Simulation summary

crystal, symmetry, system, theory, remark, result, experiment
HgSnCO, R3m, -, SevenNet-0 (machine-learned potential), -, shear modulus (VRH average) 39.85 GPa; aggregate Young's modulus Y (VRH) 106.6 GPa; elastic constant C11 177.6 GPa; elastic constant C12 86.32 GPa; elastic constant C13 69.00 GPa; elastic constant C33 179.2 GPa, -
romarchite (SnO), -, "neutral native Sn interstitial (Snᵢ), cell size N_atoms = 32", r2SCAN+rVV10, -, mean density of states in a window of roughly ±0.4 eV centred on EF 0.158 states/eV per atom, -
CeCu₂SiGe(100) slab, "I4mm, #107", d_slab = 4.1 Å, DFT-PBEsol, -, net magnetization 0.17 μB/atom, -
ordered Al₀.₆₂₅In₀.₁₂₅Ga₀.₂₅P₀.₇₅As₀.₂₅, "P1, #1", -, PET-OMat-S (machine-learned potential), -, V/N 22.2 Å3/atom, -
Ge₂MoSiO₆, -, sheet, DFT-PBE, -, maximum site-projected spin moment 1.362 μ_B, -
rock-salt PbSe(110) slab, -, d_slab = 17.4 Å, DFT-PBEsol, -, ionization potential (IP) 4.62 eV, -
B1 CsBr(001) slab, -, d_slab = 10.8 Å, DFT (LDA), -, ionization potential (IP) 5.68 eV, CsBr (Pm-3m): ionisation energy 7.29 eV (photoelectric threshold)
BiSb₃SeTe₅, "Cm, #8", "neutral Sb vacancy defect (VSb) (site 3 of 3), cell size N_atoms = 30", PBE+D3(BJ), -, calculated widest band gap in the vicinity of the Fermi level 0.298 eV; calculated E_gap (HOMO-LUMO) 0.000 eV, -
B4 ZnO(101̄0) slab, -, d_slab = 11.4 Å, DFT-PBEsol, -, E_vac − E_CBM 5.04 eV, "electron affinity 4.6 eV (single crystal, (10-10) face, sputtered and annealed, extrapolated to time zero after annealing, ARUPS)"
ordered NaTa₀.₅Nb₀.₅O₃, "R3, #146", -, DFT (LDA), -, V/N 11.5 Å3/atom, -
YVSi₂(010) slab, "Pmc2₁, #26", d_slab = 10.7 Å, DFT-PBE, -, work function φ 3.16 eV, -
Si₄C(100) slab, "I4̄m2, #119", d_slab = 7.0 Å, DFT-r2SCAN, doubtful: it includes the strain energy of another functional's geometry, surface energy per unit area 1.36 J m⁻², -